First-principles data

amorphous InGaZnO₄ (a-InGaZnO₄), O atom (bonded to 2 In, 1 Ga and 1 Zn; 3.43 Å from the defect) at an O vacancy (charge +2; the missing O was bonded to 2 In and 1 Zn; nearest metals Zn at 2.0 Å, In at 2.1 Å, In at 2.3 Å, Zn at 2.7 Å and Zn at 3.1 Å)
functional: r2SCAN
remark: not checked against measurements; a learned potential made the glass; without the cell's charged background, about 0.2 eV higher per unit of positive charge; with the core hole its sign may differ
initial-state O 1s binding-energy shift (relative to its element's mean in the defect-free film): 0.25 eV
initial-state O 1s binding-energy shift (relative to the same atom without the defect): -0.12 eV